First-principles data

[r²SCAN+rVV10] Os(0001) on a TaC(001) substrate: ideal work of separation (W_sep) = 3.82 J m-2, work of adhesion Wad (at most 2γ_metal) = 3.82 J m-2, wetting angle = 87.2 degrees, vertical distance across the interface = 2.12 Å
[r²SCAN+rVV10] Fm-3m Au(110) on C2/m HgCdO2(010), fit 3 (remark: this method failed a lab check: work of separation): separation work = 1.07 J m-2